Computed values

mitrofanovite Pt₃Te₄ / r2SCAN+rVV10 / ΔE_f -0.41 eV per atom